{"formula": "3C-SiC", "sg": "F-43m", "case": "Pt on Si's site, charge +2, no free-carrier scattering, 1e20 defects/cm³", "xc": "r2SCAN + T-matrix and Boltzmann transport", "remark": "this method missed its lab check on dopants that give free carriers; the defect's scattering is probably a little low", "mean defect-induced phonon scattering rate at 2 THz [ns⁻¹]": 5.3, "mean defect-induced phonon scattering rate at 3 THz [ns⁻¹]": 250, "mean defect-induced phonon scattering rate at 4 THz [ns⁻¹]": 320, "mean defect-induced phonon scattering rate at 6 THz [ns⁻¹]": 58, "mean defect-induced phonon scattering rate at 8 THz [ns⁻¹]": 70, "mean defect-induced phonon scattering rate at 12 THz [ns⁻¹]": 89}